Computed values

1. rutile TiO2 [P42/mnm], Hg on Ti's site, charge -1, spin 1/2, about Ci symmetry, nucleus: Ti with 6 O at 1.83 to 2.00 Å, 3.0 Å from the atom with the most spin, mean of 2 alike: HSE06 (remark: this charge is never the stable one) isotropic ⁴⁷Ti hyperfine coupling a 1.00 MHz, axial ⁴⁷Ti hyperfine coupling b (A∥ = a + 2b) -0.11 MHz, quadrupole coupling eQVzz/h of ⁴⁷Ti 29.6 MHz, field-gradient asymmetry η 0.72, net spin on the atom (in its Voronoi cell) -0.010 electrons, net s spin on the atom (in its PAW sphere) -0.001 electrons
2. clean W(100), one impact of a neutral 15 eV He atom, projectile launched perpendicular to the surface, aimed to miss one top-layer tungsten atom by 1.86 Å and another by 1.91 Å, 0 K target, depths taken from the highest host atom, negative above it: r²SCAN molecular dynamics (remark: one trajectory, not a mean) kinetic energy of the slab (at 253.9 fs) 3.38 eV
3. amorphous In-Ga oxide (In:Ga = 1:1), Ga atom (bonded to 5 O; 3.03 Å from the defect) at interstitial H (charge -1; as a hydroxyl; nearest metals Ga at 2.4 Å, In at 2.7 Å, In at 2.8 Å, Ga at 3.0 Å and Ga at 3.1 Å): r2SCAN (remark: not checked against measurements; a learned potential made the glass; it may ionize in a larger cell; metals trap two of the electrons, and in HSE06 such forms are almost never as stable as charge +1; without the cell's charged background, about 0.2 eV higher per unit of positive charge; with the core hole its sign may differ) initial-state Ga 1s binding-energy shift (relative to its element's mean in the defect-free film) 0.05 eV, initial-state Ga 1s binding-energy shift (relative to the same atom without the defect) -0.04 eV
4. non-crystalline In–Ga–Zn oxide with [In]:[Ga]:[Zn] = 1:1:2, Zn atom (bonded to 4 O; 2.80 Å from the defect) at interstitial H (charge +1; as a hydroxyl; nearest metals Zn at 2.4 Å, Zn at 2.4 Å, Zn at 2.5 Å, In at 2.7 Å and Zn at 2.8 Å): r2SCAN (remark: not checked against measurements; a learned potential made the glass; includes a lasting rearrangement of the glass; without the cell's charged background, about 0.2 eV higher per unit of positive charge; with the core hole its sign may differ) initial-state Zn 1s binding-energy shift (relative to its element's mean in the defect-free film) -0.30 eV, initial-state Zn 1s binding-energy shift (relative to the same atom without the defect) 0.10 eV
5. β-Si3N4, H_i–Ge_Si pair, total magnetization (μB): 1 for q = -2, 0 for q = -3, metastable minimum for q = -2: r2SCAN (remark: it has rearranged away from the named sites; one charge is never the lowest (negative U); the pair isn't bound at some charges; this method missed its lab check) transition level above valence band (-2/-3) 3.93 eV, transition level below conduction band (-2/-3) 1.06 eV
6. beta-Ga2O3, Zn_Ga–Cl_O pair, charge +1, spin 1/2, on the Ga site with 4 O at a mean 1.84 Å and the O site with 3 Ga at a mean 1.91 Å, about C1 symmetry, nucleus: Ga with 6 O at 1.92 to 2.08 Å, 2.01 Å from the atom with the most spin: DD-PBE0 on HSE06 geometries (remark: the isotropic part lacks core polarization) isotropic ⁶⁹Ga hyperfine coupling a -47.8 MHz, axial ⁶⁹Ga hyperfine coupling b (A∥ = a + 2b) -0.15 MHz
7. GaSb (gallium antimonide) [#216], Ga PKA, 6.91 eV transferred to an atom coordinated to 4 Sb, single event, 144 atoms per cell, 0 K, initial momentum along [0.34 0.92 -1], 49° off the direction to a bonded atom, Ga lying 4.2 Å downrange at a lateral offset of 1.1 Å: r²SCAN molecular dynamics kinetic energy of the struck atom (at 5.19 fs) 6.73 eV, kinetic energy of the struck atom (at 7.79 fs) 6.54 eV, kinetic energy of the struck atom (at 13.14 fs) 5.99 eV, kinetic energy of the struck atom (at 18.74 fs) 5.33 eV, kinetic energy of the struck atom (at 27.8 fs) 4.49 eV, kinetic energy of the struck atom (at 40.91 fs) 3.94 eV
8. amorphous MgSiO3, reaction Si-O + HCl → Si-Cl + H-O of one molecule with one Si-O bond, mean over 3 typical bonds: r²SCAN+rVV10 (remark: this method missed its lab check on reaction energies; a learned potential made the glass; the search is unsure in glasses with a metal; many such bonds gave no path) reaction energy (from the free gas and the empty glass, negative if favourable) 1.13 eV
9. wurtzite ZnO [P63mc], Ni on Zn's site, charge 0, spin 1, about Cs symmetry, nucleus: O with 4 Zn at 1.97 to 1.98 Å, 4.95 Å from the atom with the most spin: HSE06 principal ¹⁷O hyperfine value (smallest in size) -0.52 MHz, principal ¹⁷O hyperfine value (middle in size) -0.52 MHz, principal ¹⁷O hyperfine value (largest in size) -1.13 MHz, core-polarization part of the isotropic ¹⁷O hyperfine coupling 0.10 MHz
10. zero-bias MIM junction of FE Hf0.5Zr0.5O2(001) (Pca2_1) with W(110) on both sides, 8 cation layers thick, ordered alloy, bcc W strained to match the film, abrupt single-domain model, polarization referenced to cubic fluorite, top interface with all outermost cations replaced by Sc and 1/2 O removed per outermost cation, polarization pointing away from that interface: r²SCAN+rVV10 (remark: not checked against measurements) out-of-plane zero-field polarization of the structure in the film's middle (counted from cubic fluorite) 51.2 μC/cm², electric displacement field in the film's middle 50.2 μC/cm², out-of-plane strain in the film's middle (relative to the bulk at the same in-plane lattice) 0.0 %, mean out-of-plane polar cation-anion offset in the bulk 0.29 Å
11. clean Al(111), C atom (in C6MoO5; bonded to Mo, and to 3 Al of the surface) of reacted Mo(CO)6 (split into C6MoO5 (on Al) and O (on Al)), coverage 0.91 × 10¹⁴ cm⁻²: r²SCAN ΔSCF on r²SCAN+rVV10 geometries (remark: not checked against measurements; other products may be lower) core-level C 1s binding-energy shift (relative to C bonded to O and Mo in gaseous hexacarbonylmolybdenum, after adding the adsorbate-free surface's work function) -7.96 eV, initial-state part of the C 1s shift (relative to C bonded to O and Mo in gaseous hexacarbonylmolybdenum, after adding the adsorbate-free surface's work function) -4.27 eV, final-state (screening) part of the C 1s shift (relative to C bonded to O and Mo in gaseous hexacarbonylmolybdenum, after adding the adsorbate-free surface's work function) -3.69 eV
12. monoclinic HfO2 [P21/c], interstitial Ni, net spin 1 μB at charge +1 and 0 μB at charge 0: r2SCAN mass-weighted displacement ΔQ between the charge states (+1/0) 10.17 amu^½ Å, largest displacement of an atom between the charge states (+1/0) 1.19 Å
13. gas-phase dissociative ionization e⁻ + FeCp(SiH3)(CO)2 → Fe(SiH3)(CO)2⁺ (rearranged) + Cp + 2 e⁻: ωB97M-V//ωB97X-D3(BJ) (remark: not checked against measurements; the double hybrid and the other functionals disagree; spin-contaminated) thermochemical threshold energy at 0 K 11.24 eV
14. antimony-doped 2H-MoTe2 (P63/mmc) at a doping level of 5.4×10²⁰ atoms/cm³ (2.08% Te-site substitution), layered bulk crystal, periodic neutral dopants, pristine r2SCAN+rVV10 cell, no SOC: HSE06 on r²SCAN+rVV10 geometries (remark: not checked against measurements) shift of the valence band edge on doping (aligned at the host's cores) 0.122 eV, spectral weight kept by the valence band edge 88 %, share of the valence band edge on Sb 5.9 %, shift of the conduction band edge on doping (aligned at the host's cores) 0.023 eV, spectral weight kept by the conduction band edge 99 %, share of the conduction band edge on Sb 0.4 %
15. gaseous SbHCl, name: chlorohydridoantimony: binary-encounter-Bethe (BEB) theory on G0W0 levels//ωB97X-D3(BJ) (remark: not checked against measurements) electron energy at the peak of the ionization cross section 58 eV
16. the gas-phase dissociative ionization e⁻ + W(CO)4(py) → W(CO)4 + pyridine⁺ + 2 e⁻, py: pyridine: ωB97M-V//ωB97X-D3(BJ) (remark: not checked against measurements) thermochemical threshold energy at 0 K 10.84 eV
17. otherwise unpassivated InN(10-10) surface, reaction NH3(g) + CH3* → NH2* + CH4(g) (exchange with a surface group; the molecule's H atom bonds to the surface group's C atom, and the rest of the molecule stays on the surface) at a surface In atom, neighbouring N site occupied by H, cell area 1.61 nm²: rev-vdW-DF2//r²SCAN+rVV10 (remark: not checked against measurements; the barrier may be largely the molecule's release from another site) activation barrier (from the adsorbed state) 1.48 eV, transition-state energy (relative to the separated reactants) 0.11 eV, reverse barrier (from an intermediate) 1.16 eV
18. HfF4(100), ligand transfer F* + Ti(NMe2)4 → NMe2* + TiF(NMe2)3, which hands NMe2 to a top Hf atom (originally bonded to 6 F), 1.52 nm² cell: r²SCAN+rVV10 N-Hf distance at the transition state (a bond that the reaction forms) 2.05 Å, Ti-F distance at the transition state (a bond that the reaction forms) 2.09 Å, Ti-N distance at the transition state (a bond that the reaction breaks) 3.03 Å, F-Hf distance at the transition state (a bond that the reaction breaks) 2.02 Å, lower bound on the transition state's imaginary frequency 77 cm-1
19. wurtzite AlN [P63mc], Be on Al's site next to Be on Al's site, charge -1, spin 1/2, about Cs symmetry, nucleus: Al with 4 N at 1.87 to 1.91 Å, 1.88 Å from the atom with the most spin, mean of 2 alike: r²SCAN on HSE06 geometries quadrupole coupling eQVzz/h of ²⁷Al 4.27 MHz, net spin on the atom (in its Voronoi cell) -0.001 electrons
20. SiO2 on Si3N4, regular Si atom (as a self-trapping site) (charge -2; 1.0 Å into the amorphous Si3N4 from the interface; nearest its centre are Si at 0.0 Å, O at 1.6 Å and O at 1.6 Å) in a stack: PBEsol on HSE06 geometries (remark: atoms' shifts narrowly missed their lab check; one small model of the interface; a lower structure may be missing) initial-state Si 2p binding-energy shift caused by the defect (one atom 3.0 Å from the defect's centre, the lower in value of 2 sorts there) -2.38 eV, initial-state Si 2p binding-energy shift caused by the defect (one atom 3.0 Å from the defect's centre, the higher in value of 2 sorts there) -0.90 eV, initial-state N 1s binding-energy shift caused by the defect (one atom 3.1 Å from the defect's centre) -1.04 eV, initial-state Si 2p binding-energy shift caused by the defect (one atom 3.1 Å from the defect's centre) -1.77 eV, initial-state O 1s binding-energy shift caused by the defect (one atom 3.3 Å from the defect's centre) -0.94 eV, initial-state O 1s binding-energy shift caused by the defect (one atom 3.4 Å from the defect's centre) -1.11 eV
21. the gas-phase protolysis WHCp2Cl + HCl → WCp2Cl2 + H2: r²SCAN-D4//ωB97X-D3(BJ) (remark: the same calculation in ωB97M-V missed its lab check on activation energies) activation enthalpy at 298 K (from separated reactants, singlet path) 131.4 kJ/mol
22. V_S+H near the h-BN/1L-MoS2 interface, 1.5 Å from interface 1 in monolayer MoS2: r²SCAN+rVV10 (remark: one site in one model; includes a wider rearrangement of the stack; not checked against measurements) binding energy (positive if bound) relative to a free H atom (charge -2 before and after) 2.54 eV
23. Ge-Ge bond cleavage by F⁻ in the germanium cluster model Ge(GeH3)(OH)2-GeH3 in water, 1 additional explicit water molecule(s), etchant 1 mol/L, associative pathway: ωB97M-V/SMD//B3LYP-D4 (remark: this method missed its lab check; with so few waters the separated reactants lie too high, so the etchant seems too reactive) electronic energy of the product complex relative to the separated reactants -53.5 kJ/mol
24. gaseous GeH2(C2H4), name: (ethylene)dihydridogermanium: binary-encounter-Bethe (BEB) theory on G0W0 levels//ωB97X-D3(BJ) (remark: not checked against measurements) electron-impact ionization rate coefficient (Maxwellian electrons, kT = 2 eV) 6.9e-16 m³/s, electron-impact ionization rate coefficient (Maxwellian electrons, kT = 3 eV) 4.2e-15 m³/s, electron-impact ionization rate coefficient (Maxwellian electrons, kT = 5 eV) 2.2e-14 m³/s, electron-impact ionization rate coefficient (Maxwellian electrons, kT = 10 eV) 9.3e-14 m³/s
25. alpha-Al2O3 [R-3c], C on O's site, charge +4: r2SCAN (remark: metastable, as the same atoms form a lower defect) Bader charge of Al (one atom 3.1 Å from the defect's centre) 2.50 e, Bader charge of O (one atom 3.3 Å from the defect's centre) -1.67 e, Bader charge of O (one atom 3.5 Å from the defect's centre) -1.67 e
26. amorphous In-Ga-O with In:Ga = 2:1, O atom (neighbours Ga at 1.89 Å (which has 4 O), Ga at 1.93 Å (4 O), In at 2.17 Å (5 O), In at 2.56 Å (5 O); 1.69 Å from the defect) at an O vacancy (charge +2; the missing O was bonded to 3 In and 1 Ga; nearest metals In at 2.1 Å, Ga at 2.1 Å, In at 2.4 Å, In at 2.7 Å and Ga at 3.1 Å), smeared by 1 eV, energy axis anchored to the peak position measured for ZnO: LAK with a full core hole on r²SCAN geometries (remark: not checked against measurements; a learned potential made the glass) peak cross-section of the O K-edge absorption (1st of 3 peaks) 1.51 Mb, peak cross-section of the O K-edge absorption (2nd of 3 peaks) 0.86 Mb, peak cross-section of the O K-edge absorption (3rd of 3 peaks) 0.50 Mb
27. perfect-lattice fcc Cu, 0 K tensile loading normal to (410), laterally clamped and unsheared, slip excluded by the minimal cell, tension-positive convention: r2SCAN normal stress (at 18% strain) 21.6 GPa, normal stress (at 21% strain) 22.9 GPa, normal stress (at 24% strain) 23.9 GPa, normal stress (at 27% strain) 24.5 GPa, normal stress (at 30% strain) 24.9 GPa, normal stress (at 33% strain) 25.0 GPa
28. gas-phase dissociative electron attachment e⁻ + Hf(NMe2)3(OSiH3) → Hf(NMe2)3 + SiH3O⁻: PBE0-D3(BJ)//ωB97X-D3(BJ) (remark: not checked against measurements) thermochemical threshold energy at 0 K 2.92 eV
29. SiO2 (amorphous, surface OH: 4.1 nm⁻²), band of the symmetric Si-Cl stretch of Cl bonded to Si (one mode per cell) at the reacting site after the step O-H* + SiHCl3 → O-SiHCl2* + HCl, supercell cross-section 1.5 nm²: r²SCAN+rVV10 (remark: not checked against measurements; one small patch, and a learned potential made the glass; the product may have lower forms; less sure, as it couples to atoms that were held) infrared intensity (per cell, field normal to the surface) 0.1 km/mol
30. nonpolar orthorhombic Pbcn polymorph of Hf0.5Zr0.5O2 at cation fractions of 6.25% Al and 6.25% Ta, Hf14Zr14Al2Ta2O64 SQS supercell, one configuration, matched to the polar phase's (001) plane at 0% biaxial strain, own lowest-energy orientation: r2SCAN (remark: not checked against measurements) energy relative to the polar Pca21 film 40.6 meV per formula unit
31. gaseous AuBr3, name: gold tribromide: G0W0@ωB97X-D3(BJ)//ωB97X-D3(BJ) (remark: not checked against measurements) binding energy of occupied level 1 (counted from the highest, with levels of like energy grouped) 10.2 eV, binding energy of occupied level 2 (counted from the highest, with levels of like energy grouped) 10.2 eV, binding energy of occupied level 3 (counted from the highest, with levels of like energy grouped) 10.8 eV, binding energy of occupied level 4 (counted from the highest, with levels of like energy grouped) 10.8 eV, binding energy of occupied level 5 (counted from the highest, with levels of like energy grouped) 11.2 eV, binding energy of occupied level 6 (counted from the highest, with levels of like energy grouped) 11.5 eV
32. amorphous In-Ga-Zn oxide (In:Ga:Zn = 3:1:1), In atom (bonded to 5 O; 3.17 Å from the defect) at an O vacancy holding one H (charge -1; as H on metal; the missing O was bonded to 3 In and 1 Ga; nearest metals Ga at 1.6 Å, In at 1.8 Å, In at 2.3 Å, In at 2.7 Å and In at 3.4 Å): LAK on r²SCAN geometries (remark: such values missed their lab check, which had only other elements; a learned potential made the glass; metals trap two of the electrons, and in HSE06 such forms are almost never as stable as charge +1) quadrupole coupling C_Q of ¹¹⁵In 202 MHz